crystal & space group & system & functional & remark & electron affinity [eV] & measured \\
\hline
BiPTa$_2$O$_4$S$_4$ & Cm, no. 8 & isolated sheet, 1-layer slab & rev-vdW-DF2 & doubtful & 4.23 & - \\
wurtzite InSb & P63mc & (10-10) surface, 8.0 Å film & DFT (PBEsol) & - & 3.94 & InSb (phase not stated): electron affinity 4.59 eV (77 K) \\
NbYO$_4$(0 0 1) surface & P2/c, no. 13 & slab thickness = 5.3 Å & r2SCAN meta-GGA & - & 2.97 & - \\
Bi$_2$Ca$_2$Sr$_2$O(1 0 0) surface & Imm2, no. 44 & slab thickness = 4.8 Å & r2SCAN meta-GGA & - & 1.83 & - \\